Calculated properties

We ran HSE06 on r2SCAN geometries on an O atom (of a hydroxyl; neighbours Zn at 1.96 Å (which has 5 O), Zn at 2.03 Å (4 O), In at 2.56 Å (4 O); H at 0.974 Å; 0.97 Å from the defect) at interstitial H (charge -1; as a hydroxyl; nearest metals Zn at 2.4 Å, Zn at 2.4 Å, Zn at 2.4 Å, Ga at 2.6 Å and In at 2.7 Å) in non-crystalline In–Ga–Zn oxide with [In]:[Ga]:[Zn] = 1:3:2 (remark: such values missed their lab check; a learned potential made the glass; metals trap two of the electrons, and in HSE06 such forms are almost never as stable as charge +1; includes a lasting rearrangement of the glass) and found that its quadrupole coupling C_Q of ¹⁷O is -6.35 MHz and its field-gradient asymmetry η is 0.67.
We ran ωB97M-V//ωB97X-D3(BJ) on the gas-phase dissociative ionization e⁻ + NbF5(py) → NbF4(py)⁺ + F + 2 e⁻ (py: pyridine) (remark: not checked against measurements) and found that its thermochemical threshold energy at 0 K is 12.18 eV.
We ran rev-vdW-DF2//r2SCAN+rVV10 on the ligand transfer F* + HI → I* + HF, which hands I to a top Ga atom (originally bonded to 5 F) on GaF3(01-12) at its fivefold site (2.01 nm² cell) (remark: r2SCAN+rVV10 missed its lab check on barriers; a barrierless path may exist; a lower path may exist; the product has a lower form; the saddle may be that of another motion) and found that its overall barrier (largest rise from any state to a later one, desorption included) is 1.31 eV.
We ran r2SCAN on an O atom (bonded to 2 Ga and 1 Zn; 3.42 Å from the defect) at interstitial H (charge +1; as a hydroxyl; nearest metals Zn at 2.3 Å, Zn at 2.4 Å, Zn at 2.8 Å, Zn at 2.9 Å and In at 2.9 Å) in non-crystalline In–Ga–Zn oxide with [In]:[Ga]:[Zn] = 1:3:6 (remark: such values missed their lab check; a learned potential made the glass) and found that its quadrupole coupling C_Q of ¹⁷O is 5.71 MHz and its field-gradient asymmetry η is 0.83.
We ran r2SCAN on an O atom (bonded to 1 In and 3 Zn at 1.90 to 2.17 Å) in non-crystalline In–Ga–Zn oxide with [In]:[Ga]:[Zn] = 1:1:2 (defect-free, quenched sample 8) (remark: such values missed their lab check; a learned potential made the glass) and found that its quadrupole coupling C_Q of ¹⁷O is -0.80 MHz and its field-gradient asymmetry η is 0.54.
When a surface Hf atom (bonded to 6 O, and to F of the adsorbate; 1.8 Å below the adsorbate-free surface's top heavy atom) beside intact adsorbed TiF4 on amorphous HfO2 with 6.7 OH groups/nm² (coverage 0.84 per nm²) is calculated with PBEsol ΔSCF on r2SCAN+rVV10 geometries (remark: its lab check passed, but had no case like this; one small patch, and a learned potential made the glass; partly dissociated, with a bond stretched by over 18%; a bond of the surface opens; less sure for a transition metal in a compound), the core-level Hf 4f7/2 binding-energy shift (relative to the substrate's own line) is 0.63 eV.
When an extra Na atom in amorphous WSi2 (relaxed from the largest voids, mean over sites) is calculated with PBEsol on r2SCAN geometries (remark: the same calculation in r2SCAN missed its lab check; a learned potential made the glass; some hops end in hardly any well; other atoms move most in some hops; single hops understate the barrier to diffusion), the barrier of the easiest single hop is 1.87 eV and the solution energy at the easiest hop's saddle (against bulk Na) is 2.82 eV.
When the Be(Si) defect in beta-carborundum (3C polytype, charge 0, spin 1, about C2v symmetry, nucleus: Si with 4 C at 1.87 to 1.90 Å, 1.87 Å from the atom with the most spin, mean of 2 alike) is calculated with DD-PBE0 on HSE06 geometries (remark: the isotropic part lacks core polarization), the isotropic ²⁹Si hyperfine coupling a is 9.81 MHz and the axial ²⁹Si hyperfine coupling b (A∥ = a + 2b) is -0.80 MHz.